At the PBEsol on HSE06 geometries level, a copper–magnesium defect pair (CuZn–MgZn) in wurtzite ZnO (space group P6₃mc, no. 186) (charge +1, spin 1, about C1 symmetry, nucleus: Cu with 4 O at 1.89 to 1.90 Å, part of the defect and with the most spin) (remark: transition-metal guests' couplings missed their lab check; the orbital term is left out, and may be large) shows an axial ⁶³Cu hyperfine coupling b (A∥ = a + 2b) of 41.4 MHz.